{"compound": "a-Ga-Zn-O (cation ratio Ga:Zn = 5:1)", "system": "O atom (bonded to 3 Ga and 1 Zn at 1.87 to 2.23 Å), pristine, quenched model 7", "method": "r2SCAN with semicore states", "remark": "such values missed their lab check; a learned potential made the glass", "¹⁷O quadrupole coupling C_Q (eQV_zz/h) [MHz]": 3.34}
{"compound": "amorphous phase of In-Ga-Zn-O with 2:1:2 cation stoichiometry", "system": "O atom (bonded to 1 In and 3 Zn; 2.91 Å from the defect) at interstitial H (charge -1; as H on metal; nearest metals Zn at 1.7 Å, Zn at 1.7 Å, In at 3.2 Å, In at 3.2 Å and Zn at 3.5 Å)", "method": "HSE06 on r2SCAN geometries", "remark": "such values missed their lab check; a learned potential made the glass; usually not the lowest form at this charge", "¹⁷O quadrupole coupling C_Q (eQV_zz/h) [MHz]": -3.04}
{"compound": "amorphous phase of In-Ga-Zn-O with 3:2:1 cation stoichiometry", "system": "O atom (bonded to 1 In, 2 Ga and 1 Zn; 2.51 Å from the defect) at an O vacancy holding one H (charge +1; as H on metal; the missing O was bonded to 2 In, 1 Ga and 1 Zn; nearest metals Ga at 1.8 Å, Zn at 2.1 Å, In at 2.2 Å, In at 2.5 Å and In at 3.4 Å)", "method": "LAK on r2SCAN geometries", "remark": "such values missed their lab check; a learned potential made the glass; the sign means little, as η is near 1", "¹⁷O quadrupole coupling C_Q (eQV_zz/h) [MHz]": 1.69}
{"compound": "a-In-Zn-O (cation ratio In:Zn = 5:1)", "system": "O atom (neighbours In at 2.08 Å (which has 4 O), In at 2.20 Å (5 O), In at 2.23 Å (5 O), In at 2.23 Å (6 O); 2.69 Å from the defect) at an O vacancy holding one H (charge +1; as H on metal; the missing O was bonded to 2 In and 2 Zn; nearest metals Zn at 1.9 Å, In at 2.2 Å, In at 2.3 Å, Zn at 2.7 Å and In at 3.8 Å)", "method": "LAK on r2SCAN geometries", "remark": "such values missed their lab check; a learned potential made the glass", "¹⁷O quadrupole coupling C_Q (eQV_zz/h) [MHz]": 1.69, "asymmetry ηQ of the quadrupole coupling tensor": 0.72}